DFT results

HSEsol predicts that CuO6V2 in #2 has a calculated energy gap of 3.4 eV.

r2SCAN predicts that Hf3ZnO in Pm-3m has a ΔE_f of -1.0 eV atom⁻¹.

r2SCAN+rVV10 gives the Al4P6S18 (001) surface in #5 an ionization energy of 6.5 eV.

G0W0 from r2SCAN, before the exciton gives ordered Mg0.5Zn0.5S in #115 a calculated G0W0 band gap without excitonic effects of 4.43 eV.

r2SCAN predicts that SbScZr in #139 (spin-restricted) has a mass per unit volume of 6.37 g/cc, a cohesive energy E_c of 4.83 eV atom⁻¹ and a Fermi-level density of states of 0.656 per eV per atom.

r2SCAN predicts that the (0001) surface of Ti2Sn in P63/mmc has an E_surf of 1.6 J/m^2.

r2SCAN predicts that Fe6Ga6Nd in #71 (remark: 4f moments left out) has a max. atomic moment of 2.54 μB, a μ_0M_s of 0.83 T, a magnitude of the spin polarisation P at the Fermi energy of 22 % and an energy of the lowest non-ferromagnetic order relative to the ferromagnetic state of 16 meV per magnetic atom.

r2SCAN predicts that CaF8Sc2 in #121 has a modulus of rigidity (G) of 30 GPa and an elastic modulus of 80 GPa.

r2SCAN+rVV10 gives the (10-11) surface of nickeline (NiAs) in P63/mmc (no spin) (remark: perhaps lowered by a distortion) an E_surf of 1.2 J/m^2.

r2SCAN predicts that CoGa2Gd in #65 has a ΔE_f of -0.5 eV atom⁻¹.

diffusion Monte Carlo on cohesion (with LDA's fixed nodes) predicts that Br2Ca3O6Te2 in #12 has a DMC cohesive energy of 4.40 eV atom⁻¹.

a learned potential, quasi-harmonic to first order, on a structure that the potential relaxed and DFT didn't predicts that AlCuS4Sn in #74 has an α_c (300 K, MLIP) of 9.6 ×10⁻⁶ K⁻¹.

r2SCAN gives AgIn3Sb2Te2 in #115 a net spin moment of 0.0 Bohr magnetons per atom.

r2SCAN+rVV10 predicts that Gd3NCl6 in P-1 has a ΔE_f of -2.6 eV atom⁻¹.

the RPA on the spins' coupling (on r2SCAN+U's orbitals) gives CuMgO7P2 in #2 an E_AFM − E_FM (RPA) of -4 meV per magnetic atom.

r2SCAN gives BaCd2O8P2 in #148 a mass per unit volume of 5.36 g/cc, an energy relative to competing phases of 17 meV per atom and a cohesive energy E_c of 4.99 eV atom⁻¹.